Simulation summary

N12 gives a neutral oxygen interstitial defect (O_i) in AuCu2Sn3 (P-3m1) (36-atom supercell, referenced to the pure elements) (remark: doubtful: it includes the strain energy of another functional's geometry) a defect formation enthalpy ΔHf of -0.62 eV.